We ran SevenNet-0 (machine-learned potential) on tetragonal ordered Hf0.5Zr0.5O2 (No. 115) (uniaxially strained by +2.4% along [001], zero transverse strain) and found that its strain energy is 4.206 meV/atom and its stress along the uniaxial loading direction (positive for tension) is 4.670 GPa.
When orthorhombic ordered Mg0.5Cd0.5GaAlO4 (No. 44) (-2% [100] uniaxial strain) is calculated with CHGNet 0.3.0 (machine-learned potential), the strain energy is 1.946 meV/atom and the stress along the uniaxial loading direction (positive for tension) is -2.915 GPa.
We ran rigid-ion Morse (force field) on monoclinic ordered Sn0.25Ge0.25Si0.5O2 (No. 10) (uniaxially strained by +3% along [010], zero transverse strain) and found that its strain energy is 11.64 meV/atom and its stress along the uniaxial loading direction (positive for tension) is 12.60 GPa.
We ran GFN1-xTB (tight binding) on In5AlP6 (P-4m2) (+2.4% uniaxial strain along [001]) and found that its strain energy is 2.170 meV/atom and its stress along the uniaxial loading direction (positive for tension) is 1.160 GPa.